Computed values

α-quartz GeO2 in P3121, interstitial Cu, in the lowest form on its migration path; DFT-PBEsol (remark: not checked against measurements); relaxation volume (charge +1, Fermi level at the valence band top) 8.9 Å³; relaxation volume (charge +1, Fermi level at the conduction band bottom) 13.9 Å³
clean Ru(0001), bis(ethylcyclopentadienyl)ruthenium adsorbed on a full inhibitor layer of benzenethiol (bound by PhSH → C6H5* + S* + ½ H2; 1.9 per nm²), 1.57 nm² cell; transition-state theory on optB88-vdW//r2SCAN+rVV10 (remark: not checked against measurements; with estimated vibrations); Arrhenius activation energy of molecular desorption (250 °C) 0.90 eV; log10 of the rate constant of molecular desorption in s⁻¹ (150 °C) 7.5; log10 of the rate constant of molecular desorption in s⁻¹ (250 °C) 9.6; log10 of the rate constant of molecular desorption in s⁻¹ (350 °C) 10.9
gaseous FeCpMe(CO), name: carbonyl(cyclopentadienyl)(methyl)iron; binary-encounter-Bethe (BEB) theory on Hartree-Fock orbitals with an ωB97M-V threshold (remark: not checked against measurements; Hartree-Fock's electronic state may differ from DFT's); electron-impact ionization rate coefficient (Maxwellian electrons, kT = 2 eV) 7.1e-16 m³/s; electron-impact ionization rate coefficient (Maxwellian electrons, kT = 3 eV) 4.5e-15 m³/s; electron-impact ionization rate coefficient (Maxwellian electrons, kT = 5 eV) 2.5e-14 m³/s; electron-impact ionization rate coefficient (Maxwellian electrons, kT = 10 eV) 1.2e-13 m³/s
isolated neutral Ne–Ni atom pair, lowest electronic state found; scalar-relativistic r2SCAN; highest occupied orbital energy (0.45 Å apart) -7.73 eV; highest occupied orbital energy (0.5 Å apart) -7.75 eV; highest occupied orbital energy (0.6 Å apart) -6.63 eV; highest occupied orbital energy (0.7 Å apart) -5.91 eV; highest occupied orbital energy (0.8 Å apart) -5.59 eV; highest occupied orbital energy (0.9 Å apart) -5.31 eV